At the rev-vdW-DF2 level, VSSe (Cm) shows an average DOS within approximately ±0.2 eV of the Fermi level of 0.571 states/eV per atom, a DOS spin polarization near EF of -35.98 % and a largest atomic spin magnetic moment of 0.766 Bohr magnetons.
At the GGA-PBEsol level, CaFeIrGe₂ (I4̄m2) shows an average DOS within approximately ±0.2 eV of the Fermi level of 0.708 states/eV per atom, a DOS spin polarization near EF of -52.87 %, a largest atomic spin magnetic moment of 0.889 Bohr magnetons, a magnetocrystalline anisotropy per atom (positive favours an easy axis over an easy plane) of -0.178 meV per atom, a MAE per unit volume (positive for easy-axis anisotropy) of -1.685 MJ/m³ and an orbital magnetic moment of the most magnetic element of -0.002 Bohr magnetons.
According to GGA-PBEsol, WC (P213) has an average DOS within approximately ±0.2 eV of the Fermi level of 0.454 states/eV per atom and a relative energy vs. the P4/nmm polymorph of 506.5 meV per atom.
At the r²SCAN level, Mo2PtCo5 (Amm2) shows an average DOS within approximately ±0.2 eV of the Fermi level of 0.635 states/eV per atom, a DOS spin polarization near EF of 21.18 % and a largest atomic spin magnetic moment of 1.051 Bohr magnetons.
According to rev-vdW-DF2, Cr₅Al (C2/m) has an average DOS within approximately ±0.2 eV of the Fermi level of 0.701 states/eV per atom.
According to HSE06, InPSTe2 (Imm2) (remark: doubtful) has an average DOS within approximately ±0.2 eV of the Fermi level of 0.286 states/eV per atom.
According to WC, RuPtNiAl (F4̄3m) (remark: doubtful: the average over energy may be far from the value at the Fermi level itself, and can even change the other way) has an average DOS within approximately ±0.2 eV of the Fermi level of 1.433 states/eV per atom.
At the LDA level, Ta3PbC (Cmcm) shows an average DOS within approximately ±0.2 eV of the Fermi level of 0.558 states/eV per atom.
At the LDA (VWN) level, HfPdNiAl (F4̄3m) shows an average DOS within approximately ±0.2 eV of the Fermi level of 0.658 states/eV per atom and a mean Fermi velocity ⟨vF⟩ of 4.200 10⁵ m/s.
At the r²SCAN level, Hf₂Ag₅ (I4/mmm) shows an average DOS within approximately ±0.2 eV of the Fermi level of 0.327 states/eV per atom.
At the vdW-DF2 level, Nb₃Au₂ (I4/mmm) (-3% [001] uniaxial strain) shows an average DOS within approximately ±0.2 eV of the Fermi level of 0.661 states/eV per atom.
At the LDA level, CuIrI₆ (C2/m) shows an average DOS within approximately ±0.2 eV of the Fermi level of 0.809 states/eV per atom.
According to v2-sregTM, Ca₂MgNi₄Al₃ (P4̄m2) has an average DOS within approximately ±0.2 eV of the Fermi level of 0.585 states/eV per atom.
According to GGA-PBEsol, CaNi₂Sb₂ (I4/mmm) (lattice parameters set to SrNi₂Sb₂ values) has an average DOS within approximately ±0.2 eV of the Fermi level of 0.488 states/eV per atom.
According to GGA-PBEsol, TiIrCuIn (F4̄3m) (lattice parameters set to ZrIrCuIn values) has an average DOS within approximately ±0.2 eV of the Fermi level of 0.906 states/eV per atom, a mean Fermi velocity ⟨vF⟩ of 2.732 10⁵ m/s, a GH of 17.71 GPa, a Young's modulus (Voigt–Reuss–Hill average) of 50.56 GPa, a second-order elastic constant C11 of 128.1 GPa and a second-order elastic constant C12 of 110.3 GPa.
At the GGA-PBEsol level, MnPd₃Ni₄ (Immm) shows an average DOS within approximately ±0.2 eV of the Fermi level of 1.198 states/eV per atom, a DOS spin polarization near EF of -65.05 % and a largest atomic spin magnetic moment of 3.652 Bohr magnetons.
According to LDA, AuPbBi (P3m1) has an average DOS within approximately ±0.2 eV of the Fermi level of 0.441 states/eV per atom and a mean Fermi velocity ⟨vF⟩ of 8.646 10⁵ m/s.
At the BEEF-vdW level, Nb₆WFe (Amm2) (lattice parameters set to V₆WFe values) shows an average DOS within approximately ±0.2 eV of the Fermi level of 0.597 states/eV per atom.
At the r²SCAN level, NiAg₄ (Immm) shows an average DOS within approximately ±0.2 eV of the Fermi level of 0.474 states/eV per atom, a GH of 29.68 GPa, a Young's modulus (Voigt–Reuss–Hill average) of 82.16 GPa, a VRH Poisson's ratio of 0.384, an aggregate compressional wave velocity VP of 3.923 km/s and an aggregate shear-wave velocity VS of 1.700 km/s.
At the r²SCAN level, TaNbRu₂Cu₄ (Pmm2) (+1% [001] uniaxial strain) shows an average DOS within approximately ±0.2 eV of the Fermi level of 0.655 states/eV per atom, an E_strained − E_unstrained of 0.608 meV per atom and a tension-positive uniaxial stress of 1.131 GPa.
At the WC level, Au5Si (C2/m) shows an average DOS within approximately ±0.2 eV of the Fermi level of 0.275 states/eV per atom.
According to HSE06, Ba₂SnSb₂ (Immm) has an average DOS within approximately ±0.2 eV of the Fermi level of 0.309 states/eV per atom.
According to LDA, RhPt₂Cu₄Ni (I4/mmm) has an average DOS within approximately ±0.2 eV of the Fermi level of 1.391 states/eV per atom.
According to LDA+SOC, MgLa₄Ag₂Zn (R3̄m) (-0.5% [0001] uniaxial strain) has an average DOS within approximately ±0.2 eV of the Fermi level of 1.171 states/eV per atom.